Calculated properties

Within HSE06@PBE, a neutral Oᵢ center in orthorhombic Al₂B₄PN₅ [C222, orthorhombic] (cell size N_atoms = 24) is found to have a calculated largest gap near EF of 3.393 eV and a calculated E_gap (HOMO-LUMO) of 3.393 eV.
The (100) surface of Zn5S3SeTe [Imm2] (4.0 Å film) was studied in PBE, where its VBM depth below vacuum equals 5.1 eV.
the (112̄0) trigonal MgZn₃O₄ surface [P3m1, trigonal] (4.9 Å slab) was studied in PBEsol+D3(BJ), where its VBM depth below vacuum equals 5.8 eV.
Within LDA, the (0 0 1) B20 manganese silicide surface [P2₁3, cubic] (9.1 Å slab) is found to have a work function φ of 4.3 eV.
Within revPBE, the (100) surface of NiCu [C2/m] (8.1 Å film) is found to have a DOS within ~0.2 eV of EF of 1.150 states/eV per atom, a spin polarization near the Fermi level of -60.09 % and a max. atomic spin moment ms of 0.356 μB.
Within PBE, Ga3FeO6 [R3] (remark: doubtful: it includes the strain energy of another functional's geometry) is found to have an E_f of -1.7 eV/atom.
monoclinic CdHgZn₂Se₄ [Pm, monoclinic] was studied in PBEsol+D3 (remark: doubtful: the gap is so narrow that the bands may be inverted), where its average electron effective mass equals 0.03 m0.
Within PBEsol, a neutral Hg_Zn center (site 2 of 2) in monoclinic CdHg₂Zn₂Te₅ [Cm, monoclinic] (30-atom host supercell, chemical potentials taken from the elemental phases) (remark: doubtful: it includes the strain energy of another functional's geometry) is found to have a formation energy of 0.7 eV.
The (101) surface of θ-Al2Cu [I4/mcm] (9.5 Å film) was studied in PBE, where its work function φ equals 4.5 eV.
the (112̄0) hexagonal scandium monophosphide surface [P6₃/mmc, hexagonal] (9.2 Å slab) was studied in PBEsol, where its DOS within ~0.2 eV of EF equals 0.288 states/eV per atom.
the (112̄0) trigonal NiTeSe surface [P3m1, trigonal] (3.7 Å slab) was studied in PBEsol, where its VBM depth below vacuum equals 4.4 eV.
Within HSE06@PBE, the (010) surface of monoclinic Ga2S3 [Cc] (13.1 Å film) is found to have a calculated minimum direct band gap of 2.730 eV. In the lab, bulk Ga2S3 (Cc) shows a band gap of 3.2 eV.
trigonal BaSr₂Hg₃ [P3̄m1, trigonal] was studied in TPSS, where its DOS within ~0.4 eV of EF equals 0.674 states/eV per atom.
rhombohedral indium(II) sulfide [R3m, rhombohedral] was studied in HSE06@PBE, where its calculated largest gap near EF equals 1.455 eV and its calculated E_gap (HOMO-LUMO) equals 1.455 eV. In the lab, InS (orthorhombic, Pnnm) shows a band gap of 2.07 eV (4.2 K).
the (1 1 0) tetragonal HfZrCN surface [P4/mmm, tetragonal] (4.6 Å slab) was studied in PET-OMAD-S (machine-learned potential), where its surface energy σ equals 1.6 J/m2.
Within PBE, the (11-20) surface of PtCoOSe [R3m] (6.3 Å film) is found to have a VBM depth below vacuum of 5.0 eV.
Within PET-MAD-S 1.6 (machine-learned potential), a freestanding sheet of TaRhTe₃S is found to have a mixing energy relative to isostructural TaRhTe₄ and TaRhS₄ sheets of -45.99 meV/atom.
Within PBEsol, a neutral V_N center in aluminium nitride (-0.5% biaxial strain in the (0001) plane, 36-atom supercell) is found to have a mean radial shift ⟨Δr⟩ of the defect's first neighbours (negative if inward) of -0.018 Å and a maximum host-atom displacement Δr_max of 0.069 Å.
Within PBE, the (0 1 0) orthorhombic TiTaW₂ surface [Cmm2, orthorhombic] (6.8 Å slab) is found to have a DOS within ~0.2 eV of EF of 1.226 states/eV per atom.
Te substituting for Sb (next to 4 Al) in GaAl4Sb5 [Imm2] (20% Te) was studied in vdW-DF-cx, where its calculated largest gap near EF equals 0.491 eV and its calculated E_gap (HOMO-LUMO) equals 0.000 eV. Measurements on Al0.8Ga0.2Sb (alloy, F-43m) find a band gap of 1.49 eV (300 K, cast ingot, p-type 8.6e17 to 2.8e18 cm-3, optical).
Within PET-OMat-S (machine-learned potential), monoclinic HfZr₂Sn₃N₈ [C2/m, monoclinic] is found to have a bulk modulus B0 of 171 GPa.
A Nb_Mo center in a sheet of zirconium(IV) molybdate (doped with 16.7% niobium) was studied in PBEsol, where its total magnetization of the cell equals 1 μB.
Within PBE, Ga2Al3P2As3 [Cm] is found to have an E_f of -0.5 eV/atom.
Within PBE, the (0 0 1) rock-salt tin(II) selenide surface [Fm3̄m, cubic] (6.0 Å slab) is found to have a surface energy σ of 0.1 J/m2.